In experiments on unstrained Li2O (Fm-3m), the band gap is 8.0 eV (single crystal).
Task: estimate the BEEF-vdW result for Li2O (Fm-3m) (+4.5% uniaxial strain along [001], other dimensions held).
Answer: calculated bandgap energy 5.06 eV

Q: What does r2SCAN+rVV10 give for RuOF (P3m1)?
A: The calculated bandgap energy is 0.26 eV.

Task: estimate the HISS result for Nb2TaN3 (Cm).
Answer: calculated bandgap energy 0.00 eV

Q: What does r2SCAN-L give for In3SbSe2 (I4/mmm) (+1.6% uniaxial deformation along [110])?
A: The calculated bandgap energy is 0.00 eV.